the hexagonal HfZrPd4In2(11-20) surface (#187) (6.7-Å-thick slab) was studied in DFT-HSE06, where its density of states within about 0.2 eV of the Fermi level equals 0.592 states/eV per atom.

Within TASK, a film, in (11-20) orientation, of YHfP2 (thickness t ≈ 8 Å (ordered-cell indices)) is found to have a density of states within about 0.2 eV of the Fermi level of 0.331 states/eV per atom.

A (10-10) film of K2AlF6 (about 10 Å thick (on the ordered crystal's own axes)) was studied in DFT-HSE06, where its density of states within about 0.2 eV of the Fermi level equals 0.737 states/eV per atom.

Within DFT-PBEsol, the monoclinic LaPdAuSn2(010) surface (#11) (6.9-Å-thick slab) (remark: doubtful) is found to have a density of states within about 0.2 eV of the Fermi level of 0.659 states/eV per atom.

orthorhombic BaZn2Al5 (#71) was studied in r2SCAN+SOC, where its density of states within about 0.2 eV of the Fermi level equals 0.251 states/eV per atom.

the triclinic Cs3Te2Se2(110) surface (#2) (13.1-Å-thick slab) was studied in OFR2, where its density of states within about 0.2 eV of the Fermi level equals 0.271 states/eV per atom.

the monoclinic CoPt2Ni3(010) surface (#8) (6.6-Å-thick slab) was studied in DFT-r2SCAN, where its density of states within about 0.2 eV of the Fermi level equals 0.774 states/eV per atom and its largest spin moment on one atom equals 2.218 μB.

Within vdW-DF2, the monoclinic AuAg6Zn2(110) surface (#12) (11.4-Å-thick slab) is found to have a density of states within about 0.2 eV of the Fermi level of 0.242 states/eV per atom.

tetragonal HfPd2Si2 (#139) was studied in DFT-PBEsol, where its density of states within about 0.2 eV of the Fermi level equals 0.496 states/eV per atom.

Within DFT-r2SCAN, the hexagonal Mg3Y3Zn2Al(10-10) surface (#189) (19.7-Å-thick slab) is found to have a density of states within about 0.2 eV of the Fermi level of 0.706 states/eV per atom.

A (100) film of CaPd2Sn (about 8 Å thick (on the ordered crystal's own axes)) was studied in vdW-DF3-opt2, where its density of states within about 0.2 eV of the Fermi level equals 0.550 states/eV per atom.

Within DFT-PBEsol, a (110) film of Ta4Rh (about 10 Å thick ({310} on the underlying cubic axes)) is found to have a density of states within about 0.2 eV of the Fermi level of 1.284 states/eV per atom.